1. clean Si(001)-(2×1) under −3.0% biaxial strain, neutral Te atom on Si's site, 2.22 nm² slab cell: RPBE//r2SCAN+rVV10 (remark: r2SCAN+rVV10 missed its lab check; includes a rearrangement of the surface; its electronic state is in doubt; may include the trapping of the dopant's carrier) segregation energy from the ninth atomic layer to the third atomic layer (under a dimer row) (negative if favourable) -0.80 eV